First-principles data

Compound & System & Functional & Remark & Result \\
\hline
H-terminated Si(100)-(2×1), one H per surface dimer atom & reaction Si-H* + MoO2Cl2 → Si-Cl* + MoHO2Cl, 1.18 nm² supercell, gas pressure 10 Pa & transition-state theory on HSE06-D3(BJ)//r²SCAN+rVV10 & r2SCAN+rVV10 missed its lab check on sticking probabilities; a lower, reacted state exists & Arrhenius activation energy of the reaction from the adsorbed state (250 °C) 0.93 eV; log10 of the rate constant of the reaction from the adsorbed state in s⁻¹ (250 °C) 3.2; log10 of the reverse rate constant in s⁻¹ (250 °C) 7.2; log10 of the reaction probability per collision (250 °C) -8.3 \\
bare Cu(111) slab & inhibitor layer of diethyl disulfide (bound by Et2S2 → 2 C2H5S*), cell footprint 1.48 nm² & optB88-vdW//r²SCAN+rVV10 & r2SCAN+rVV10 missed its lab check on layers' densities and losses & reaction energy per added molecule (from 0 to 0.7 per nm²) -2.30 eV \\
amorphous HfO2 with 6.7 OH per nm² & reaction C2H5S* + H2O → EtSH + OH* at a full inhibitor layer of ethanethiol (bound by EtSH + OH* → C2H5S* + H2O; 3.3 per nm²), 1.19 nm² cell, gas at 10 Pa & transition-state theory on ωB97M-V//r²SCAN+rVV10 & r2SCAN+rVV10 missed its lab check on layers' densities and losses; one patch of a glass that a learned potential made; the reference surface relaxed to a lower form; the saddle may be that of another motion & Arrhenius activation energy of the reaction from the adsorbed state (250 °C) 0.72 eV; log10 of the rate constant of the reaction from the adsorbed state in s⁻¹ (250 °C) 4.5; log10 of the reverse rate constant in s⁻¹ (250 °C) 4.7; log10 of the reaction probability per collision (250 °C) -5.6 \\
TiN(100) (clean surface) & reaction [C3H7O]* + Ru(tmm)(CO)3 → [C3H7O]Ru(tmm)(CO)2* + CO (Ru(tmm)(CO)3 = tricarbonyl(trimethylenemethane)ruthenium) at a full inhibitor layer of isopropanol (bound by iPrOH → C3H7O* + ½ H2; 5.0 per nm²), less one molecule per cell,, 1.78 nm² supercell, gas pressure 10 Pa & transition-state theory on r²SCAN+rVV10 & not checked against measurements; from a constrained structure, not a true saddle; its electronic state is in doubt; other bonds change too; with estimated vibrations & log10 of the prefactor of the reaction from the adsorbed state in s⁻¹ (250 °C) 11.3; log10 of the rate constant of the reaction from the adsorbed state in s⁻¹ (250 °C) -22.1 \\
amorphous Al$_{2}$O$_{3}$ surface with 7.2 F atoms per nm² & reaction Mo(PhEt)2 → Mo(PhEt)* + PhEt (Mo(PhEt)2 = bis(ethylbenzene)molybdenum), 2.22 nm² supercell, gas pressure 10 Pa & transition-state theory on rev-vdW-DF2//r²SCAN+rVV10 & this method missed its lab check on sticking probabilities; a higher saddle may lie on the way; a lower path may exist; one patch of a glass that a learned potential made; the saddle covers only part of the step; the slab has a lower form & Arrhenius activation energy of the reaction from the adsorbed state (250 °C) 2.24 eV; log10 of the rate constant of the reaction from the adsorbed state in s⁻¹ (250 °C) -7.9; log10 of the reverse rate constant in s⁻¹ (250 °C) 11.7 \\
bare Mo(110) & reaction [C2H5S]* + Mo(CO)6 → [C2H5S]Mo(CO)5* + CO at a full inhibitor layer of diethyl sulfide (bound by Et2S → C2H5S* + C2H5*; 2.6 per nm²), 1.54 nm² cell & r²SCAN+rVV10 & not checked against measurements & reaction energy (from the separated reactants to the adsorbed products) 0.02 eV; reaction energy (from the separated reactants to the separated products) 1.02 eV \\
(0001)-oriented β-Si$_{3}$N$_{4}$ surface exposing 6.0 Si-H sites/nm² and 6.0 NH sites/nm² & reaction N-H* + Ru(dmbd)(CO)3 → N-Ru(CO)3(dmbd·H)* (Ru(dmbd)(CO)3 = tricarbonyl(2,3-dimethylbutadiene)ruthenium), cell footprint 1.50 nm² & r²SCAN+rVV10 & not checked against measurements & reaction energy (from the separated reactants to the adsorbed products, with the surface annealed) 0.38 eV \\
bare W(110) slab & reaction Ru(EtCp)2 → C14H17Ru* + H* (by C-H scission; Ru(EtCp)2 = bis(ethylcyclopentadienyl)ruthenium) at a full inhibitor layer of butanethiol (bound by BuSH → C4H9S* + ½ H2; 6.1 per nm²), less one molecule per cell,, cell footprint 1.48 nm² & r²SCAN+rVV10 & an unconfirmed saddle; the reference layer relaxed to a lower form & Bader charge of the reacting W atom at the transition state 0.29 e; Bader charge of the reacting C atom at the transition state -0.22 e; Bader charge of the reacting H atom at the transition state -0.20 e \\
bare Rh(111) slab & reaction Hf(NMe2)4 → C8H23HfN4* + H* (by C-H scission; Hf(NMe2)4 = tetrakis(dimethylamido)hafnium) at a full inhibitor layer of butanethiol (bound by BuSH → C4H9S* + ½ H2; 7.0 per nm²), 0.99 nm² supercell, gas pressure 10 Pa & transition-state theory on rev-vdW-DF2//r²SCAN+rVV10 & not checked against measurements; a surface atom is drawn up, over an unknown barrier; from a constrained structure, not a true saddle; its electronic state is in doubt; r2SCAN+rVV10's magnetism here may be an artefact; with estimated vibrations & log10 of the rate constant of the reaction from the adsorbed state in s⁻¹ (250 °C) -63.4 \\
bare Ru(0001) slab & reaction [C2H5S]* + Ru(tmm)(CO)3 → [C2H5S]Ru(tmm)(CO)2* + CO (Ru(tmm)(CO)3 = tricarbonyl(trimethylenemethane)ruthenium) at a full inhibitor layer of diethyl sulfide (bound by Et2S → C2H5S* + C2H5*; 2.5 per nm²), cell footprint 1.57 nm² & rev-vdW-DF2//r²SCAN+rVV10 & not checked against measurements; an unconfirmed saddle & transition-state energy (relative to the separated reactants) 0.71 eV; activation barrier (from the adsorbed state) 1.29 eV \\
a-SiO$_{2}$ (4.1 OH/nm²) bearing O-Co(C$_{5}$H$_{5}$)* formed by O-H* + Cp2Co → O-Co(C$_{5}$H$_{5}$)* + CpH & H2 adsorbed, cell footprint 1.45 nm² & ωB97M-V//r²SCAN+rVV10 & not checked against measurements; one patch of a glass that a learned potential made; the precursor's own reaction is doubtful; the slab has a lower form & molecular adsorption energy (negative if bound) -0.05 eV \\
amorphous InGaZnO$_{4}$ with 6.9 OH/nm² & reaction O-H* + HfCp(NMe2)3 → O-Hf(NMe2)3* + CpH (HfCp(NMe2)3 = (cyclopentadienyl)tris(dimethylamido)hafnium), cell footprint 1.16 nm² & r²SCAN+rVV10 & crowded by its periodic images; one patch of a glass that a learned potential made; the slab has a lower form & zero-point correction to the transition-state energy (relative to the separated reactants) -0.06 eV \\